First-principles data

crystal, symmetry, functional, result
Cu3Ir2, "R-3m, #166", DFT (r2SCAN), mean Bader basin volume (Ir) 15.7 Å³; mean Bader basin volume (Cu) 11.0 Å³
AgH2LiPd2, "Cmmm, #65", DFT (r2SCAN), mean Bader basin volume (Li) 3.5 Å³; mean Bader basin volume (Pd) 18.6 Å³; mean Bader basin volume (Ag) 17.8 Å³; mean Bader basin volume (H) 3.8 Å³